Computed values

amorphous Ge34As32Te34 by r²SCAN+rVV10 (remark: a learned potential made the glass) => harmonic specific heat at 500 K 0.267 J/(g K), harmonic specific heat at 600 K 0.268 J/(g K)
amorphous Sb–Te–Se (36 at.% Sb, 39 at.% Te and 25 at.% Se) by r²SCAN+rVV10 (remark: a learned potential made the glass) => harmonic specific heat at 100 K 0.181 J/(g K), harmonic specific heat at 150 K 0.200 J/(g K), harmonic specific heat at 200 K 0.208 J/(g K), harmonic specific heat at 250 K 0.212 J/(g K), harmonic specific heat at room temperature 0.215 J/(g K), harmonic specific heat at 400 K 0.217 J/(g K)
amorphous Zr61Si39 by DFT-r2SCAN (remark: a learned potential made the glass) => harmonic specific heat at 100 K 0.202 J/(g K), harmonic specific heat at 150 K 0.270 J/(g K), harmonic specific heat at 200 K 0.307 J/(g K), harmonic specific heat at 250 K 0.328 J/(g K), harmonic specific heat at room temperature 0.341 J/(g K), harmonic specific heat at 400 K 0.355 J/(g K)
amorphous Fe–Zr–B (76 at.% Fe, 11 at.% Zr and 13 at.% B) by DFT-r2SCAN (remark: a learned potential made the glass) => harmonic specific heat at 500 K 0.439 J/(g K), harmonic specific heat at 600 K 0.445 J/(g K)
amorphous silicon-nitrogen (46 at.% Si and 54 at.% N, 2.994 g/cm3) by r²SCAN+rVV10 (remark: a learned potential made the glass) => harmonic specific heat at 500 K 0.953 J/(g K), harmonic specific heat at 600 K 1.02 J/(g K)
amorphous Hf59Zr35Ba6 oxide by r²SCAN+rVV10 (remark: a learned potential made the glass) => harmonic specific heat at 500 K 0.373 J/(g K), harmonic specific heat at 600 K 0.385 J/(g K)
amorphous Sn–Ge–Se (5 at.% Sn, 19 at.% Ge and 76 at.% Se) by r²SCAN+rVV10 (remark: a learned potential made the glass) => harmonic specific heat at 500 K 0.306 J/(g K), harmonic specific heat at 600 K 0.308 J/(g K)
amorphous Si53Mg39La8 oxynitride with 15% N by r²SCAN+rVV10 (remark: a learned potential made the glass) => harmonic specific heat at 500 K 0.869 J/(g K), harmonic specific heat at 600 K 0.916 J/(g K)
amorphous Ga$_{0.5}$Sn$_{0.23}$Zn$_{0.18}$Zr$_{0.09}$O$_x$ by r²SCAN+rVV10 (remark: a learned potential made the glass) => harmonic specific heat at 500 K 0.533 J/(g K), harmonic specific heat at 600 K 0.551 J/(g K)
amorphous Si$_{0.52}$Al$_{0.2}$Na$_{0.16}$B$_{0.12}$O$_x$ by r²SCAN+rVV10 (remark: a learned potential made the glass) => harmonic specific heat at 100 K 0.308 J/(g K), harmonic specific heat at 150 K 0.463 J/(g K), harmonic specific heat at 200 K 0.592 J/(g K), harmonic specific heat at 250 K 0.699 J/(g K), harmonic specific heat at room temperature 0.789 J/(g K), harmonic specific heat at 400 K 0.925 J/(g K)
amorphous silicon boron oxynitride (Si$_{0.79}$B$_{0.21}$O$_{1.175}$N$_{0.48}$) by r²SCAN+rVV10 (remark: a learned potential made the glass) => harmonic specific heat at 100 K 0.235 J/(g K), harmonic specific heat at 150 K 0.388 J/(g K), harmonic specific heat at 200 K 0.523 J/(g K), harmonic specific heat at 250 K 0.641 J/(g K), harmonic specific heat at room temperature 0.742 J/(g K), harmonic specific heat at 400 K 0.898 J/(g K)
amorphous In$_{0.5}$Hf$_{0.24}$Zn$_{0.14}$Sn$_{0.12}$O$_x$ by r²SCAN+rVV10 (remark: a learned potential made the glass) => harmonic specific heat at 500 K 0.395 J/(g K), harmonic specific heat at 600 K 0.407 J/(g K)
amorphous Zr66Hf34 oxide by r²SCAN+rVV10 (remark: a learned potential made the glass) => harmonic specific heat at 100 K 0.145 J/(g K), harmonic specific heat at 150 K 0.226 J/(g K), harmonic specific heat at 200 K 0.290 J/(g K), harmonic specific heat at 250 K 0.337 J/(g K), harmonic specific heat at room temperature 0.371 J/(g K), harmonic specific heat at 400 K 0.414 J/(g K)
amorphous Ge–Te–Se (5 at.% Ge, 81 at.% Te and 14 at.% Se) by r²SCAN+rVV10 (remark: a learned potential made the glass) => harmonic specific heat at 100 K 0.176 J/(g K), harmonic specific heat at 150 K 0.193 J/(g K), harmonic specific heat at 200 K 0.200 J/(g K), harmonic specific heat at 250 K 0.204 J/(g K), harmonic specific heat at room temperature 0.206 J/(g K), harmonic specific heat at 400 K 0.208 J/(g K)
amorphous Ge3Sb2Te6 by r²SCAN+rVV10 (remark: a learned potential made the glass) => harmonic specific heat at 500 K 0.221 J/(g K), harmonic specific heat at 600 K 0.222 J/(g K)
amorphous Si63B19P10La8 oxide by r²SCAN+rVV10 (remark: a learned potential made the glass) => harmonic specific heat at 500 K 0.873 J/(g K), harmonic specific heat at 600 K 0.933 J/(g K)